Calculated properties

With r2SCAN on HSE06 geometries, we obtain for Sb(Ga) in monoclinic ZnGaInO4 (No. 10) (Ga and Zn ordered in rows, charge +1, spin 1/2, about Cs symmetry, nucleus: Zn with 4 O at 1.95 to 2.03 Å, 3.25 Å from the atom with the most spin, mean of 2 alike) (remark: this charge is never the stable one) a quadrupole coupling eQVzz/h of ⁶⁷Zn of 10.9 MHz and a net spin on the atom (in its Voronoi cell) of 0.012 electrons.

With DD-PBE0 on HSE06 geometries, we obtain for Sn(Zn) in ZnO (charge +1, spin 1/2, about C3v symmetry, nucleus: Zn with 4 O at 1.94 to 2.05 Å, 3.29 Å from the atom with the most spin, mean of 3 alike) (remark: probably depends on the cell's size) a quadrupole coupling eQVzz/h of ⁶⁷Zn of 18.0 MHz and a net spin on the atom (in its Voronoi cell) of 0.010 electrons.